When KAuCdS2 in #13 is calculated with DFT-PBEsol, the hole effective mass (harmonic mean over directions) is 0.889 m_e, the Hill shear modulus is 9.30 GPa, the VRH Young's modulus is 24.67 GPa, the Hill-averaged Poisson ratio is 0.326 and the speed of sound (longitudinal, polycrystalline) is 2.580 km s⁻¹.